Q: What does r²SCAN give for tetragonal Al4CON2 [I-42m, tetragonal]?
A: The electron Fröhlich coupling constant is 0.811, the polaron binding energy for electrons is 82 meV, the conduction-band polaron mass is 0.48 m0, the hole Fröhlich parameter αh is 1.38, the h⁺ polaron binding energy is 141 meV and the polaron mass for holes is 1.4 m0.

Task: estimate the r2SCAN+rVV10 result for orthorhombic Sr3As2 [Pnma, orthorhombic].
Answer: rms displacement of Sr along the a axis at 298 K 0.107 angstrom, b-axis RMS displacement of Sr at 298 K 0.108 angstrom, rms vibrational amplitude of strontium in the c direction at 298 K 0.108 angstrom, rms displacement of As along the a axis at 298 K 0.106 angstrom, b-axis RMS displacement of As at 298 K 0.097 angstrom and rms vibrational amplitude of arsenic in the c direction at 298 K 0.103 angstrom

Task: estimate the r2SCAN+rVV10 result for RbFe2Se3 [Cmcm].
Answer: averaged Rb self-IFC 21 N/m, averaged Fe self-IFC 166 N/m and averaged Se self-IFC 118 N/m

Task: estimate the r2SCAN with spin–orbit coupling result for electrons in trigonal ordered Mg0.5Zn0.5Se [P3m1, trigonal].
Answer: maximum PF/τ at 300 K with a Seebeck coefficient of at least 100 μV/K in magnitude 1.5 ×10¹⁰ W/(m K² s) and maximum PF/τ at 600 K with a Seebeck coefficient of at least 100 μV/K in magnitude 4.2 ×10¹⁰ W/(m K² s)